Computed values

GGA-PBEsol gives a neutral W-on-Ta antisite in TaNb3W2C3 in P3m1 (36-atom cell) an electronic DOS in a window of about ±0.4 eV centered on the Fermi energy of 0.392 states/eV per atom.
HSE predicts that the neutral V_Y defect (20-fold site) in monoclinic Y-Cu-Al compound YCuAl₂ in C2/m, #12 (36-atom cell) has an electronic DOS in a window of about ±0.4 eV centered on the Fermi energy of 0.445 states/eV per atom.
GGA-PBEsol predicts that a neutral Zr vacancy (5-fold site) in Zr2Sb in I4/mmm (30-atom cell) has an electronic DOS in a window of about ±0.4 eV centered on the Fermi energy of 0.708 states/eV per atom.
r²SCAN predicts that a neutral In vacancy (6-fold site) in MgSnIn4Se8 in R3m (28-atom cell) has an electronic DOS in a window of about ±0.4 eV centered on the Fermi energy of 0.136 states/eV per atom.
HSE06+D3(BJ) predicts that Pt2S2SeTe in P3m1 has an electronic DOS in a window of about ±0.4 eV centered on the Fermi energy of 0.156 states/eV per atom.
HSE gives the neutral Nb_Ru defect in tetragonal Nb-Ru-Ir compound NbRuIr₂ in P4/mmm, #123 (32-atom cell) an electronic DOS in a window of about ±0.4 eV centered on the Fermi energy of 0.491 states/eV per atom.
r²SCAN gives the neutral V_Pd defect (4-fold site) in orthorhombic RbPd₂F₅ (rubidium palladium fluoride) in Imma, #74 (32-atom cell) an electronic DOS in a window of about ±0.4 eV centered on the Fermi energy of 0.249 states/eV per atom.
GGA-PBEsol gives hexagonal NbMoC₂ (niobium molybdenum carbide) in P6̄2m, #189 an electronic DOS in a window of about ±0.4 eV centered on the Fermi energy of 0.562 states/eV per atom, a shear modulus (VRH average) of 164.4 GPa, a Young's modulus (Voigt–Reuss–Hill average) of 422.4 GPa, a highest Gamma-point phonon wavenumber of the calculated cell of 724.4 cm^-1, a mixing energy relative to MoC and NbC in the P6̄m2 structure of 9.825 meV atom⁻¹ and a ν_VRH of 0.284.